Computed values

- added Cu atom in a-Hf2Si2O5N2, charge 0 e, most stable site in each amorphous cell, cell-averaged: r2SCAN meta-GGA (remark: this method missed its lab check; a learned potential made the glass; charge or spin leaves the guest in some cells) d_NN of Cu 1.92 Å
- added Cu atom in a-SiCN:H (H content 21 at.%), charge -1 e, most stable site in each amorphous cell, cell-averaged: r2SCAN meta-GGA (remark: this method missed its lab check; the glass is a bond-switching model; the guest binds to a flaw of the glass in some cells) d_NN of Cu 1.62 Å
- added Cu atom in a-HfO2, charge +2 e, most stable site in each amorphous cell, cell-averaged: r2SCAN meta-GGA (remark: this method missed its lab check; a learned potential made the glass) d_NN of Cu 1.85 Å
- added Cu atom in a-GeO2, charge 0 e, most stable site in each amorphous cell, cell-averaged: r2SCAN meta-GGA (remark: this method missed its lab check; a learned potential made the glass) d_NN of Cu 1.83 Å
- Mo in Im-3m, Cu_Mo at the 1/2⟨111⟩ screw dislocation, 1/2⟨111⟩ dislocation, line along ⟨111⟩, one defect every 8.1 Å along the dislocation: DFT (PBEsol) nearest-neighbor distance of Cu in the bulk 2.72 Å, net charge on the copper atom from Löwdin population analysis, in the bulk 0.59 e
- an extra Cu atom in amorphous HfSiO4, charge +2, mean over cells' lowest sites: r2SCAN meta-GGA (remark: this method missed its lab check; a learned potential made the glass) d_NN of Cu 1.88 Å
- added Cu atom in a-TeO2, charge -1 e, most stable site in each amorphous cell, cell-averaged: r2SCAN meta-GGA (remark: this method missed its lab check; a learned potential made the glass) d_NN of Cu 1.99 Å
- Ir in Fm-3m, Ir-site Cu impurity at the edge dislocation (b = 1/2⟨110⟩), dislocation with b = 1/2⟨110⟩ lying along ⟨112⟩ in the (111) slip plane, defect–image distance 9.4 Å along the line: DFT (PBEsol) nearest-neighbor distance of Cu in the bulk 2.7 Å, net charge on the copper atom from Löwdin population analysis, in the bulk 0.56 e
- added Cu atom in a-Ge2As3Se5, charge -1 e, most stable site in each amorphous cell, cell-averaged: r2SCAN meta-GGA (remark: this method missed its lab check; a learned potential made the glass; the guest binds to a flaw of the glass in some cells) d_NN of Cu 2.38 Å
- As1 Ga1 in F-43m, copper on the gallium sublattice at the Ga-core 30° Shockley partial dislocation, Burgers vector 1/6⟨112⟩, line along ⟨110⟩, glide plane (111), core structure: glide set, with its core atoms paired along the line, one defect per 16.0 Å of line: r2SCAN meta-GGA nearest-neighbour distance of Cu in the bulk, charge state -2 2.35 Å, Löwdin partial charge of Cu in the bulk for the -2 charge state 0.74 e
- interstitial Cu in organosilicate glass (SiCOH) where methyl groups number one-third of the Si atoms, charge +2 e, most stable site in each amorphous cell, cell-averaged: r2SCAN meta-GGA (remark: this method missed its lab check; the glass is a bond-switching model) d_NN of Cu 1.94 Å
- added Cu atom in a-GeS2, charge +1 e, most stable site in each amorphous cell, cell-averaged: r2SCAN meta-GGA (remark: this method missed its lab check; a learned potential made the glass; the guest binds to a flaw of the glass in some cells) d_NN of Cu 2.20 Å
- Ge in Fd-3m, copper interstitial at the 90° Shockley partial, Burgers vector 1/6⟨112⟩, line along ⟨110⟩, glide plane (111), core structure: glide set, with the double-period reconstruction, one defect per 16.1 Å of line: r2SCAN meta-GGA shortest bond length of Cu at the dislocation core in the -1 charge state 2.29 Å, net atomic charge of Cu at the dislocation core from Löwdin population analysis, charge state -1 0.73 e, distance of the lowest-energy site from the dislocation core centre, charge state -1 4.4 Å, Voronoi excess volume, before segregation, of its most favourable core site at charge -1 2.2 %
- an extra Cu atom in amorphous Y2O3, charge -1, mean over cells' lowest sites: r2SCAN meta-GGA (remark: this method missed its lab check; a learned potential made the glass; charge or spin leaves the guest in some cells) d_NN of Cu 1.88 Å
- added Cu atom in a-La2Si2O7, charge 0 e, most stable site in each amorphous cell, cell-averaged: r2SCAN meta-GGA (remark: this method missed its lab check; a learned potential made the glass; charge or spin leaves the guest in some cells) d_NN of Cu 1.95 Å
- W in Im-3m, Cu_W at the 1/2⟨111⟩ screw dislocation, 1/2⟨111⟩ dislocation, line along ⟨111⟩, one defect every 8.2 Å along the dislocation: DFT (PBEsol) shortest bond length of Cu at the dislocation core 2.63 Å, Löwdin charge on Cu at the dislocation core 0.63 e, distance of the lowest-energy site from the dislocation core centre 1.5 Å, excess Voronoi volume of its most stable site in the clean dislocation core 3.4 %